Within DFT-HSE06, a neutral I vacancy in Rb2MnI6 [Fm-3m] (36-atom cell) is found to have a calculated largest energy gap near the Fermi level of 2.107 eV, a net spin magnetisation per cell of 15 μ_B and a maximum atom-resolved spin moment of 4.341 μ_B.
Within DFT-HSE06, a neutral manganese antisite on the arsenic site (MnAs) (site 2 of 2) in MnHfAs₂O₈ [I4̄m2, no. 119] (36-atom host supercell) (remark: not the ground state; doubtful) is found to have a calculated largest energy gap near the Fermi level of 1.494 eV.
Within DFT (LDA), a neutral silicon antisite on the germanium site (SiGe) (site 3 of 6) in ordered Sn₀.₀₆₂₅Si₀.₄₃₇₅Ge₀.₅ [Pmm2, no. 25] (32-atom host supercell) is found to have a calculated largest energy gap near the Fermi level of 0.263 eV and a calculated ε(lowest unoccupied) − ε(highest occupied) of 0.263 eV.
Cs₂SbOF₅ [I4mm, no. 107] was studied in DFT-PBEsol, where its calculated largest energy gap near the Fermi level equals 3.196 eV and its calculated ε(lowest unoccupied) − ε(highest occupied) equals 3.196 eV.